DFT results

According to r2SCAN, the (21-31) surface of hexagonal Hf3 Sc1 Zr2 in P-62m, #189 has a surface formation energy of 1.89 J m-2.
At the r²SCAN+rVV10 level, the (010) surface of orthorhombic I5 Nd3 S2 in Pnma, #62 shows a surface formation energy of 0.17 J m-2.